First-principles data

Within PET-OMat-S+D3(BJ) (machine-learned potential), B3 N8 V3 (space group Pm, no. 6) (remark: without LO-TO splitting) is found to have a highest phonon wavenumber at q = 0 (without LO–TO splitting) of 1318 1/cm.
Within DFT-PBE, N3 Sc2 Y1 (space group P-3m1, no. 164) (remark: without LO-TO splitting) is found to have a highest phonon wavenumber at q = 0 (without LO–TO splitting) of 604 1/cm.
Within MACE-MPA-0+D3(BJ) (machine-learned potential), N2 O1 Si1 Ti1 (space group Cc, no. 9) (+1.2% biaxial strain in the (001) plane) (remark: doubtful: it relaxed to a cell whose proportions differ from the given one's by over 8%; without LO-TO splitting) is found to have a highest phonon wavenumber at q = 0 (without LO–TO splitting) of 894 1/cm.
Within MACE-MPA-0 (machine-learned potential), Bi1 I1 O4 Sc2 (space group P4/mmm, no. 123) (remark: without LO-TO splitting) is found to have a highest phonon wavenumber at q = 0 (without LO–TO splitting) of 492 1/cm.